Computed values

HSE06 run on rutile (TiO2), Pb_Ti defect finished: distance from the Pb atom to its nearest neighbour, O (charge 0) = 2.10 Å, displacement of the Pb atom from the lattice site (charge 0) = 0.00 Å, distance from the Pb atom to its nearest neighbour, O (charge -2) = 2.25 Å, displacement of the Pb atom from the lattice site (charge -2) = 0.00 Å